Simulation summary

Q: What does DFT-r2SCAN give for a Zn atom (neighbours O at 1.91, 2.01 and 2.06 Å; H at 1.64 Å; nearest metal Zn at 2.87 Å; 1.64 Å from the defect) at an O vacancy holding one H (charge -1; as H on metal; the missing O was bonded to 2 Ga and 1 Zn; nearest metals Ga at 1.4 Å, Ga at 2.0 Å, Zn at 2.0 Å, Ga at 3.3 Å and Ga at 3.5 Å) in amorphous gallium-zinc oxide (1:1 Ga:Zn) (remark: not checked against measurements; a learned potential made the glass; metals trap two of the electrons; includes a lasting rearrangement of the glass; without the cell's charged background, about 0.2 eV higher per unit of positive charge; with the core hole its sign may differ)?
A: The initial-state ΔBE(Zn 1s) vs. the Zn mean in the defect-free film is 0.59 eV and the change in the atom's initial-state Zn 1s binding energy on introducing the defect is 0.56 eV.

Q: What does DFT-r2SCAN give for a Zn atom (bonded to 4 O; 3.55 Å from the defect) at an O vacancy holding one H (charge +1; as H on metal; the missing O was bonded to 4 Zn; nearest metals Zn at 1.8 Å, Zn at 2.1 Å, Zn at 2.7 Å, Zn at 2.8 Å and Ga at 3.5 Å) in amorphous 1:3:6 indium-gallium-zinc oxide (remark: not checked against measurements; a learned potential made the glass; without the cell's charged background, about 0.2 eV higher per unit of positive charge; with the core hole its sign may differ)?
A: The initial-state ΔBE(Zn 1s) vs. the Zn mean in the defect-free film is -0.36 eV and the change in the atom's initial-state Zn 1s binding energy on introducing the defect is 0.06 eV.

Q: What does DFT-r2SCAN give for a Zn atom (bonded to 5 O; to 4 O without the defect; 3.80 Å from the defect) at interstitial H (charge -1; as H on metal; nearest metals Zn at 1.6 Å, Zn at 1.7 Å, Zn at 2.4 Å, Zn at 2.5 Å and In at 3.1 Å) in amorphous indium-zinc oxide (1:5 In:Zn) (remark: not checked against measurements; a learned potential made the glass; usually not the lowest form at this charge; without the cell's charged background, about 0.2 eV higher per unit of positive charge; with the core hole its sign may differ)?
A: The initial-state ΔBE(Zn 1s) vs. the Zn mean in the defect-free film is -0.36 eV and the change in the atom's initial-state Zn 1s binding energy on introducing the defect is -0.24 eV.

Task: estimate the DFT-r2SCAN result for a Zn atom (bonded to 4 O; 3.85 Å from the defect) at an O vacancy holding one H (charge -1; as H on metal; the missing O was bonded to 1 Ga and 3 Zn; nearest metals Zn at 1.7 Å, Ga at 1.9 Å, Zn at 1.9 Å, Zn at 2.0 Å and Zn at 3.5 Å) in amorphous gallium-zinc oxide (1:2 Ga:Zn) (remark: not checked against measurements; a learned potential made the glass; it may ionize in a larger cell; metals trap two of the electrons, and in HSE06 such forms are almost never as stable as charge +1; without the cell's charged background, about 0.2 eV higher per unit of positive charge; with the core hole its sign may differ).
Answer: initial-state ΔBE(Zn 1s) vs. the Zn mean in the defect-free film 0.12 eV and change in the atom's initial-state Zn 1s binding energy on introducing the defect 0.10 eV

Q: What does DFT-r2SCAN give for a Zn atom (bonded to 3 O; to 4 O without the defect; 2.53 Å from the defect) at an O vacancy (charge 0; the missing O was bonded to 3 In and 1 Zn; nearest metals In at 1.8 Å, In at 2.0 Å, Zn at 2.5 Å, In at 2.7 Å and In at 3.5 Å) in amorphous indium-zinc oxide (1:3 In:Zn) (remark: not checked against measurements; a learned potential made the glass; it may ionize in a larger cell; with the core hole its sign may differ)?
A: The initial-state ΔBE(Zn 1s) vs. the Zn mean in the defect-free film is 0.67 eV and the change in the atom's initial-state Zn 1s binding energy on introducing the defect is 0.46 eV.

Q: What does DFT-r2SCAN give for a Zn atom (neighbours O at 2.00, 2.07, 2.15 and 2.34 Å; H at 1.64 Å; nearest metal In at 3.02 Å; 1.64 Å from the defect) at an O vacancy holding one H (charge -1; as H on metal; the missing O was bonded to 1 In and 3 Zn; nearest metals Zn at 1.7 Å, In at 1.8 Å, Zn at 2.2 Å, Zn at 2.5 Å and Zn at 3.5 Å) in amorphous 1:1:2 indium-gallium-zinc oxide (remark: not checked against measurements; a learned potential made the glass; it may ionize in a larger cell; metals trap two of the electrons, and in HSE06 such forms are almost never as stable as charge +1; without the cell's charged background, about 0.2 eV higher per unit of positive charge; with the core hole its sign may differ)?
A: The initial-state ΔBE(Zn 1s) vs. the Zn mean in the defect-free film is 0.44 eV and the change in the atom's initial-state Zn 1s binding energy on introducing the defect is 0.37 eV.